Calculated properties

formula & symmetry & system & method & remark & average electron effective mass [m_e] \\
\hline
Si2P2O & Cmc21 & - & PBE+D3 & - & 0.42 \\
MgCd$_2$Te$_3$ & P3m1 & - & LDA & - & 0.09 \\
InBN$_2$ & P$\bar{4}$m2 & - & PW91 & - & 0.17 \\
β-cristobalite-type GeO2 & I-42d & - & LDA & - & 0.49 \\
rock-salt BaTe & Fm$\bar{3}$m & -0.75% uniaxial strain along [110] & WC & doubtful & 0.35 \\
matlockite-type BaFI & - & - & PBEsol & - & 0.47 \\
Al$_2$AsSb & P$\bar{4}$m2 & +1.5% biaxial strain in the (001) plane, other dimensions held & PBE+D3(BJ) & - & 0.11 \\
Pb2MgS2Se & P-3m1 & - & PBEsol & doubtful: the gap is so narrow that the bands may be inverted & 0.25 \\